When ScMnFe4 (F-43m) is calculated with HSE06 hybrid DFT, the density of states within about 0.4 eV of the Fermi energy is 0.608 states/eV per atom, the spin polarisation near the Fermi level is -52.95 % and the maximum local spin moment is 4.180 Bohr magnetons. We ran optB88-vdW on a neutral Rh interstitial in YRhAu2 (I4/mmm) (36-atom cell, from the pure elements) (remark: doubtful: it includes the strain energy of another functional's geometry) and found that its energy of formation is 4.1 eV. When a germanium substitutional on iron in NiPt2Fe (No. 123) (1 in 8) is calculated with HSE06 hybrid DFT (remark: doubtful: the cell isn't fully relaxed), the density of states within about 0.4 eV of the Fermi energy is 0.268 states/eV per atom, the spin polarisation near the Fermi level is -29.57 %, the net μ_spin per cell is 39.82 Bohr magnetons and the maximum local spin moment is 3.761 Bohr magnetons. We ran vdW-DF-cx on RuTi2 (No. 63) (remark: doubtful: it includes the strain energy of another functional's geometry) and found that its ΔHf is -0.5 eV/atom. We ran r2SCAN meta-GGA on a thin (100)-oriented layer of HfYSb (about 8 Å thick (on the ordered crystal's own axes), with Sc for the outermost Y) and found that its theoretical band gap is 0.0 eV. We ran HSEsol on a neutral N vacancy (next to 3 Ti and 3 Zr) in HfZrTi2N4 (R-3m) (32-atom cell) and found that its density of states within about 0.4 eV of the Fermi energy is 0.322 states/eV per atom. We ran EAM (force field) on Ni4Co8PdPt3 (P3m1) and found that its Debye temperature from elastic constants is 319.2 K. When the (001) surface plane of Au6Pd2Cr (No. 12) (12.1 Å film) is calculated with HSE06 hybrid DFT (remark: not the ground state), the density of states within about 0.2 eV of the Fermi energy is 0.288 states/eV per atom, the spin polarisation near the Fermi level is 3.47 % and the maximum local spin moment is 4.009 Bohr magnetons. When an aluminum substitutional on nickel in NiLaO3 (No. 167) (1 in 8) is calculated with r2SCAN+rVV10 (remark: doubtful: the cells may be in different spin or electronic states, so their differences needn't come from the stated change), the density of states within about 0.4 eV of the Fermi energy is 0.120 states/eV per atom. We ran r2SCAN meta-GGA on Co2TaTi (No. 123) and found that its length of lattice vector a is 2.828 Å, its lattice parameter c is 6.620 Å, its D_calc is 10.87 g/cm^3, its mean nearest-neighbor separation is 2.537 Å and its closest atom–atom distance is 2.473 Å. We ran r2SCAN meta-GGA on an indium substitutional on aluminum in AlW3 (No. 223) (1 in 8) and found that its density of states within about 0.4 eV of the Fermi energy is 0.374 states/eV per atom. When S substituting for Se in Ti5Se4 (I4/m) (1 in 12) is calculated with SG4, the density of states within about 0.4 eV of the Fermi energy is 0.732 states/eV per atom. When the (11-20) surface plane of ordered GeS0.2Se0.6Te0.2 (No. 160) (7.9 Å film) is calculated with HSE06 hybrid DFT, the surface formation energy is 0.2 J/m^2. When Ir6CoGa5 (Immm) is calculated with MACE-MPA-0 (machine-learned potential), the V/N is 14 Å3/atom. We ran AM05 on a mercury substitutional on gold in B2 AuCs (1 in 16) (remark: doubtful: it includes the strain energy of another functional's geometry) and found that its substitution energy E_sub is 0.0 eV. We ran r2SCAN meta-GGA on ordered NbPd2In0.5Ga0.5 (No. 47) and found that its length of lattice vector a is 2.917 Å, its b lattice parameter is 5.859 Å and its lattice parameter c is 7.504 Å. We ran GAM on the (10-11) surface of LiSnAs (R-3m) (10.8 Å film) and found that its ionization potential is 3.7 eV. We ran DFT (PBEsol) on a selenium substitutional on iodine in a sheet of SrHI (1 in 8) and found that its ionization potential is 6.1 eV. When InTi4GeN2 (No. 187) is calculated with PET-OMAD-S (machine-learned potential), the arithmetic mean of the Voigt and Reuss shear moduli is 88.60 GPa, the E_VRH is 221.7 GPa, the elastic stiffness coefficient c11 is 249.0 GPa, the elastic stiffness coefficient c12 is 81.06 GPa, the elastic stiffness coefficient c13 is 104.6 GPa and the elastic stiffness coefficient c33 is 261.4 GPa. When SrLi2PH (No. 63) is calculated with DFT (PBEsol), the hole conductivity effective mass (directional harmonic mean) is 0.427 m_0, the arithmetic mean of the Voigt and Reuss shear moduli is 34.13 GPa, the E_VRH is 81.14 GPa, the max. Γ phonon freq. (computed cell) is 1036 cm^-1, the νH is 0.189 and the aggregate compressional wave velocity VP is 5.624 km s⁻¹. When a sulfur substitutional on selenium in Co2RbSe2 (No. 139) (1 in 10) is calculated with DFT (PBEsol), the density of states within about 0.4 eV of the Fermi energy is 0.841 states/eV per atom, the spin polarisation near the Fermi level is 24.05 %, the net μ_spin per cell is 8.999 Bohr magnetons and the maximum local spin moment is 0.896 Bohr magnetons. We ran EAM (force field) on the (010) surface plane of Al6Ni5Pt (No. 65) (18.5 Å film) and found that its surface formation energy is 1.1 J/m^2. We ran r2SCAN+D3(BJ) on a 2D sheet of RuLi2Br6 (No. 162) (2 layers) (remark: doubtful: the run may have ended in a false, metastable or unconverged electronic or spin state) and found that its theoretical band gap is 0.0 eV. We ran PBEsol+DMFT on nickel at a substitutional site in Si-III (1 in 64) and found that its long-time d-shell moment in the paramagnet (maximum over sites) is 0.068 Bohr magnetons and its maximum instantaneous local moment of a d shell is 0.956 Bohr magnetons.